First-principles data

Q: What does r2SCAN meta-GGA give for Y4MgRh3O12 (P-1)?
A: The DOS at E_F is 0.35 per eV per atom.

Q: What does r2SCAN meta-GGA give for trigonal La2RhPd3Sn2 intermetallic (#156)?
A: The C_abs/V of a small sphere in water (400–700 nm) is 22 μm²/μm³ and the C_abs/V of a small sphere in water (700–1350 nm) is 9.1 μm²/μm³.

Task: estimate the r2SCAN+U shifted to the HSE06 gap result for NiPt3O6 (Cmmm).
Answer: refractive index at 589 nm for light polarized along a 3.24, refractive index n along [010] at λ = 589 nm 3.34 and index of refraction along c at a wavelength of 589 nm 2.76

Q: What does r2SCAN meta-GGA give for Ni5B2 (C2/c)?
A: The spectral width of the indefinite-permittivity range is 0.00 eV and the mean imaginary part of the interband dielectric function from 800 to 2500 nm is 52.

Q: What does r2SCAN+rVV10 give for triclinic Ba(AsF6)2 (barium hexafluoroarsenate) (#2)?
A: The rigidity modulus is 15.5 GPa, the Young's modulus of elasticity is 38.6 GPa, the Poisson's ratio is 0.24, the ρ_calc is 4.38 g/cc, the bulk modulus under hydrostatic loading is 24.6 GPa and the Ranganathan–Ostoja-Starzewski anisotropy index is 1.2.

Q: What does r2SCAN meta-GGA give for orthorhombic HfMoN2 (hafnium molybdenum nitride) (#62)?
A: The (ρλ)_max (worst transport axis) is 31.8 ×10⁻¹⁶ Ω m².

Q: What does r2SCAN meta-GGA give for cubic RbGe (rubidium germanide) (#218)?
A: The per-atom electron population of the occupied Rb(4p) states is 6.0, the occupied Rb 4p band center relative to the valence band maximum is -12.27 eV, the per-atom electron population of the occupied Ge(4s) states is 1.6, the occupied Ge 4s band center relative to the valence band maximum is -7.01 eV, the per-atom electron population of the occupied Ge(4p) states is 3.0 and the occupied Ge 4p band center relative to the valence band maximum is -1.51 eV.

Q: What does r2SCAN meta-GGA give for Cu5MgO8 (F-43m)?
A: The E_above_hull is 31 meV per atom, the crystal binding energy relative to isolated atoms is 4.09 eV/atom and the ρ_calc is 5.55 g/cc.

Task: estimate the r2SCAN+U result for trigonal SrMgVF6 (strontium magnesium vanadium fluoride) (#163).
Answer: Curie–Weiss temperature -0.88 K

Q: What does r2SCAN+U shifted to the HSE06 gap give for CaAgCoF6 (Cc)?
A: The long-wavelength index of refraction is 1.74, the electronic contribution to the dielectric constant is 3.01, the 589 nm refractive index is 2.23, the long-wavelength Δn is 0.056, the Δn(589 nm) is 0.327 and the E_onset (direct absorption, α = 1/μm) is 2.18 eV.

Q: What does r2SCAN meta-GGA give for BaNiIrCu (R3m)?
A: The magnitude of the Ni quadrupole coupling constant is 30.1 MHz, the position of the highest-frequency peak in the nickel NQR spectrum is 15.0 MHz, the electric field gradient V_zz at Cu is 3.73 ×10²¹ V/m², the EFG asymmetry parameter η at the Cu site is 0.00, the magnitude of the Cu quadrupole coupling constant is 19.9 MHz and the position of the highest-frequency peak in the copper NQR spectrum is 9.93 MHz.

Task: estimate the r2SCAN+U result for Ca4VF10 (C2/m).
Answer: conduction-band density-of-states effective mass 7.2 mₑ, effective density of states in the conduction band at 300 K 4.8e+20 per cm³, energy distance to the next-lowest conduction band with the same spin orientation 0.55 eV, effective mass (holes) 13 mₑ, valence band DOS mass 7.2 mₑ and VB effective density of states at 300 K 4.9e+20 per cm³

Q: What does HSE06 hybrid DFT give for monoclinic Ba4Ga(CN2)N3 (#14)?
A: The calculated smallest valence-to-conduction band separation at the same k-point is 2.56 eV and the calculated band-gap energy (incl. SOC) is 2.52 eV.

Q: What does r2SCAN+rVV10 give for tetragonal BaAc2MnS5 (barium actinium manganese sulfide) (#140)?
A: The per-atom electron population of the occupied Ba(5p) states is 6.0, the occupied Ba 5p band center relative to the valence band maximum is -12.82 eV, the per-atom electron population of the occupied Mn(3d) states is 5.4, the occupied Mn 3d band center relative to the valence band maximum is -2.43 eV, the per-atom electron population of the occupied Ac(6d) states is 1.9 and the per-atom electron population of the occupied Ac(5f) states is 0.5.

In experiments on AgNO3 (Pbca), the density is 4.4 g/cm³ (298 K).
Q: What does r2SCAN meta-GGA give for orthorhombic AgNO3 (silver nitrate) (#18)?
A: The E_above_hull is 26 meV per atom, the crystal binding energy relative to isolated atoms is 3.51 eV/atom and the ρ_calc is 4.29 g/cc.

Q: What does r2SCAN meta-GGA give for hexagonal Rb2ThF6 (rubidium thorium fluoride) (#189)?
A: The per-atom electron population of the occupied F(2p) states is 5.6 and the occupied F 2p band center relative to the valence band maximum is -1.01 eV.

Q: What does r2SCAN meta-GGA give for monoclinic LaGaSn intermetallic (#9)?
A: The (ρλ)_max (worst transport axis) is 249 ×10⁻¹⁶ Ω m².

Task: estimate the r2SCAN meta-GGA result for monoclinic Na2ThGeS4 (#10).
Answer: conduction-band density-of-states effective mass 1.4 mₑ, effective density of states in the conduction band at 300 K 4.3e+19 per cm³, CB1–CB2 separation 0.25 eV, effective mass (holes) 0.67 mₑ, valence band DOS mass 1.1 mₑ and VB effective density of states at 300 K 2.9e+19 per cm³

Q: What does r2SCAN meta-GGA give for tetragonal RhPdGa intermetallic (#107)?
A: The electric field gradient V_zz at Ga is -1.16 ×10²¹ V/m², the EFG asymmetry parameter η at the Ga site is 0.00, the magnitude of the Ga quadrupole coupling constant is 4.80 MHz and the position of the highest-frequency peak in the gallium NQR spectrum is 2.40 MHz.

Task: estimate the r2SCAN meta-GGA result for orthorhombic CaRhZn2Ga intermetallic (#44).
Answer: electric field gradient V_zz at Ca 0.43 ×10²¹ V/m², EFG asymmetry parameter η at the Ca site 0.36, magnitude of the Ca quadrupole coupling constant 0.420 MHz, position of the highest-frequency peak in the calcium NQR spectrum 0.089 MHz, electric field gradient V_zz at Rh 5.47 ×10²¹ V/m² and EFG asymmetry parameter η at the Rh site 0.98

Task: estimate the r2SCAN meta-GGA result for orthorhombic YbAlPO (#26).
Answer: hole effective mass along c 5.5 mₑ and hole effective mass along the b axis 12 mₑ

Q: What does r2SCAN meta-GGA give for cubic InRh5S8 (indium rhodium sulfide) (#216)?
A: The per-atom electron population of the occupied In(5s) states is 1.0, the centroid of the occupied In 5s PDOS (E_F = 0) is -7.20 eV, the per-atom electron population of the occupied In(5p) states is 1.6, the per-atom electron population of the occupied Rh(4d) states is 7.9, the centroid of the occupied Rh 4d PDOS (E_F = 0) is -2.82 eV and the per-atom electron population of the occupied S(3p) states is 4.4.

Q: What does HSE06 hybrid DFT give for monoclinic Li2PbO3 (lithium metaplumbate) (#15)?
A: The calculated E_gap is 2.29 eV.

Task: estimate the r2SCAN+U result for monoclinic Cr2(PO4)I (#14).
Answer: mean atomic volume 15.4 Å3/atom